First-principles data

DFT (r2SCAN) gives Ag substituting for Pd (12-fold site) in Pd2Ni (space group C2/m) (1 in 24) a ΔE$_{sub}$ of 0.29 eV.

MACE-MPA-0 (machine-learned potential) gives Y at the vanadium position in Cu3Au-type Pt$_{3}$V (1 in 8) a ΔE$_{sub}$ of -1.73 eV.

r2SCAN+D3(BJ)-ATM predicts that Ta substituting for V in LaVO4 (space group P21/c) (1 in 4) has a ΔE$_{sub}$ of -0.67 eV.

DFT (PBEsol) gives Cr at the vanadium position in VNb$_{2}$TaN$_{4}$ (space group P$\bar{6}$m2) (1 in 4) a ΔE$_{sub}$ of 1.55 eV.

r2SCAN+rVV10+SOC gives Al at the Zn position (site 4 of 4) in ordered BeZn$_{2}$Se$_{0.5}$Te$_{2.5}$ (space group Cm) (1 in 12) (remark: doubtful: it includes the strain energy of another functional's geometry) a ΔE$_{sub}$ of 1.45 eV.

DFT (r2SCAN) gives Al substituting for Hg (site 3 of 3) in BeHg3S4 (space group P1) (1 in 12) a ΔE$_{sub}$ of -2.07 eV.

MACE-MPA-0 (machine-learned potential) predicts that Cs at the Ba position in Ba$_{2}$Se$_{3}$ (space group Cmc2$_{1}$) (1 in 12) has a ΔE$_{sub}$ of 2.08 eV.

hybrid DFT (HSE06) predicts that Pb at the In position in InLa$_{2}$SrN (space group P2/m) (1 in 6) has a ΔE$_{sub}$ of -0.77 eV.

DFT (r2SCAN) predicts that S substituting for P (site 3 of 3) in In7P6As (space group Imm2) (1 in 12) (remark: doubtful) has a ΔE$_{sub}$ of 0.18 eV.

DFT-LDA predicts that Si at the C position in CoLa$_{2}$MgC (space group P4/mmm) (1 in 6) has a ΔE$_{sub}$ of 0.09 eV.

PET-OMAD-S (machine-learned potential) predicts that Nb at the Sc position (14-fold site) in Ru$_{4}$VSc$_{3}$ (space group P4/mmm) (1 in 12) has a ΔE$_{sub}$ of -0.02 eV.

SG4 predicts that Se at the P position in Pd$_{5}$La$_{2}$P$_{2}$ (space group P4/mmm) (1 in 8) (remark: doubtful: it includes the strain energy of another functional's geometry) has a ΔE$_{sub}$ of 1.05 eV.

r2SCAN+rVV10+SOC predicts that Zn substituting for In in InGa3N2Sb2 (space group C2) (1 in 4) (remark: doubtful: it includes the strain energy of another functional's geometry) has a ΔE$_{sub}$ of 0.34 eV.

optB88-vdW gives Hg substituting for Zn in Sr3Cu2Zn2Sb4 (space group P-3m1) (1 in 6) (remark: doubtful: it includes the strain energy of another functional's geometry) a ΔE$_{sub}$ of 0.55 eV.

DFT-LDA gives In at the Si position (4-fold site) in NiZr$_{2}$Si$_{2}$ (space group C2/m) (1 in 12) (remark: doubtful: it includes the strain energy of another functional's geometry) a ΔE$_{sub}$ of 1.91 eV.

AM05 predicts that Sb at the Hg position (site 3 of 3) in ordered Mg$_{0.125}$Cd$_{0.5}$Hg$_{0.375}$S (space group P3m1) (1 in 9) (remark: doubtful: it includes the strain energy of another functional's geometry) has a ΔE$_{sub}$ of 1.59 eV.

DFT (r2SCAN) predicts that As substituting for Sb in Al2PSb (space group I-42d) (1 in 16) has a ΔE$_{sub}$ of -0.69 eV.

hybrid DFT (HSE06) predicts that As at the Se position (site 3 of 4) in ZnCd$_{5}$S$_{2}$Se$_{4}$ (space group Cm) (1 in 12) has a ΔE$_{sub}$ of 2.56 eV.

DFT-LDA gives Bi at the Zn position in ZnMg$_{2}$O$_{3}$ (space group P4/mmm) (1 in 8) (remark: doubtful: it includes the strain energy of another functional's geometry) a ΔE$_{sub}$ of 5.83 eV.

hybrid DFT (HSE06) predicts that Hf at the Zr position (site 3 of 3) in RuZr$_{5}$ (space group P4/mmm) (1 in 20) has a ΔE$_{sub}$ of 0.06 eV.

SevenNet-0 (machine-learned potential) gives Hg at the Tl position in TlPd$_{3}$H (space group Pm$\bar{3}$m) (1 in 7) a ΔE$_{sub}$ of 0.18 eV.

DFT (PBEsol) gives Cl substituting for Te (site 4 of 5) in Hg3Zn2Te5 (space group Cm) (1 in 15) (remark: doubtful) a ΔE$_{sub}$ of 0.26 eV.

hybrid DFT (HSE06) gives Re at the Ti position in ramsdellite-type TiO$_{2}$ (1 in 8) a ΔE$_{sub}$ of 5.78 eV.

r2SCAN+D4 gives S at the Cl position in AuRb$_{2}$Cl (space group R$\bar{3}$m) (1 in 7) a ΔE$_{sub}$ of 3.33 eV.

MACE-MPA-0 (machine-learned potential) gives Br at the O position in rutile SnO$_{2}$ (1 in 16) a ΔE$_{sub}$ of 4.24 eV.

DFT (PBEsol) predicts that Hf at the Al position (site 2 of 2) in D022 Al$_{3}$V (1 in 27) has a ΔE$_{sub}$ of 1.43 eV.

hybrid DFT (HSE06) gives In at the Sb position in Ca$_{5}$Sb$_{3}$ (space group P6$_{3}$/mcm) (1 in 12) a ΔE$_{sub}$ of 1.88 eV.

PET-MAD-S 1.6 (machine-learned potential) gives Ag substituting for Mg in Mg2Ni3As (space group P63/mmc) (1 in 12) a ΔE$_{sub}$ of 0.91 eV.

hybrid DFT (HSE06) predicts that As at the O position (next to 2 Ge and 1 Sn) in ordered Sn$_{0.5}$Ge$_{0.5}$O$_{2}$ (space group Cmmm) (1 in 16) (remark: doubtful: it includes the strain energy of another functional's geometry) has a ΔE$_{sub}$ of 6.78 eV.

DFT (r2SCAN) predicts that Se at the Te position (next to 3 Ag and 1 Te) in Ag$_{2}$Te$_{2}$S (space group P$\bar{1}$) (1 in 12) has a ΔE$_{sub}$ of -0.02 eV.

PET-MAD-S 1.6 (machine-learned potential) predicts that Ge at the B position in Al$_{2}$InBP$_{4}$ (space group Amm2) (1 in 4) has a ΔE$_{sub}$ of -1.05 eV.

MACE-MPA-0+D3(BJ) (machine-learned potential) gives P at the As position in As$_{2}$Te$_{3}$ (space group P$\bar{1}$) (1 in 14) a ΔE$_{sub}$ of 0.47 eV.